## SNAS (Sr3Al3NbSi2O14)
HSE06 results
ΔE_f: -3.13 eV/atom

## orthorhombic MoCr3 (Cmcm)
LDA results
ΔE_f: 0.07 eV/atom

## IrIn5 (I4/mcm)
PBEsol results
ΔE_f: -0.10 eV/atom

## Mg2Si2As3P (C2)
HSEsol results
ΔE_f: -0.42 eV/atom

## monoclinic Ag2CdSiTeSe3 (Cm)
r²SCAN+rVV10 results
ΔE_f: -0.34 eV/atom

## CoPbGe (F-43m)
PBEsol results
ΔE_f: 0.19 eV/atom

## orthorhombic Dy2(SeO4)3 (Pbcn)
HSE06 results
ΔE_f: -1.67 eV/atom

## triclinic Lu(SeO3)F (P-1)
r2SCAN results
ΔE_f: -2.54 eV/atom

## monoclinic Pr2CuSi2 (C2/m)
r2SCAN results
ΔE_f: -0.70 eV/atom

## Mg3AlSbO7 (I4mm)
r2SCAN results
ΔE_f: -2.25 eV/atom

## tetragonal Cd3AlO4 (I-42m)
r2SCAN results
ΔE_f: -1.73 eV/atom

## cubic calcium monophosphide (Fm-3m)
r2SCAN results
ΔE_f: -0.82 eV/atom

## rhombohedral La3YO6 (R-3)
r2SCAN results
ΔE_f: -3.73 eV/atom

## monoclinic Cu2MgSiSe3S (Cm)
r²SCAN+rVV10 results
ΔE_f: -0.68 eV/atom

## monoclinic Ca2AsTe (C2/m)
r2SCAN results
ΔE_f: -1.44 eV/atom

## tetragonal Ca7Bi3O2 (I4/mmm)
r²SCAN+rVV10 results
ΔE_f: -1.75 eV/atom

## monoclinic Ca8MnFe2N8 (C2/m)
r2SCAN results
ΔE_f: -0.93 eV/atom

## ZnWO4 (P2/c)
r2SCAN results
ΔE_f: -2.14 eV/atom
experiment: formation enthalpy -293 kcal/mol (298 K)

## trigonal Co2Ni2Cu (P-3m1)
r2SCAN results
ΔE_f: 0.01 eV/atom

## rhombohedral tetratin triphosphide (R-3m)
r²SCAN+rVV10 results
ΔE_f: -0.05 eV/atom

## tetragonal BaAu2S2 (I41/amd)
r²SCAN+rVV10 results
ΔE_f: -1.07 eV/atom

## cubic barium zinc tungstate (Fm-3m)
r2SCAN results
ΔE_f: -2.71 eV/atom

## monoclinic RbCrUO6 (P21/c)
r²SCAN+U results
ΔE_f: -2.69 eV/atom

## Ni4Al (I4/m)
r2SCAN results
ΔE_f: -0.29 eV/atom

## Nb2Pd3Se8 (Pbam)
r2SCAN results
ΔE_f: -0.73 eV/atom

## tetragonal Ba2Sb (I4/mmm)
r²SCAN+rVV10 results
ΔE_f: -1.10 eV/atom

## orthorhombic Nb5Sn (Cmmm)
r2SCAN results
ΔE_f: -0.12 eV/atom

## trigonal Pb2Bi2Se5 (P-3m1)
vdW-DF-cx results
ΔE_f: -0.45 eV/atom

## orthorhombic CsAgCu2Cl4 (I222)
r²SCAN+rVV10 results
ΔE_f: -1.04 eV/atom

## CaNi3 (R-3m)
revTPSS results
ΔE_f: -0.07 eV/atom

## tetragonal Cu2CdO4 (I41/a)
r²SCAN+U results
ΔE_f: -0.85 eV/atom

## cinnabar-type mercury(II) selenide
r2SCAN results
ΔE_f: -0.26 eV/atom
experiment: HgSe (sphalerite, F-43m): formation enthalpy -58.6 kJ/mol, or -0.304 eV/atom